First-principles data

RPBE//rev-vdW-DF2 predicts that the reaction Ru(dmbd)(CO)3* → Ru(CO)3* + dmbd* on Ru(0001) precovered with 0.6 dmbd per nm² (1.59 nm² cell, dmbd: 2,3-dimethylbutadiene) (remark: DFT didn't follow the whole path) has a TS energy vs. gas-phase reactant of 0.40 eV.